| Formula | Case | Theory | Remark | Segregation energy from the energetically most favorable site in bulk iridium (negative if exothermic) [eV] |
|---|---|---|---|---|
| H diffusion along the coincidence interface of Ir(111) with N-terminated TiN(111) | matched at 16:13 surface cells, rotated by 13.9°, TiN strained by 0.8% and 0.8% | DFT (PBEsol) | the same calculation in r2SCAN missed its lab check; an idealized interface | -1.09 |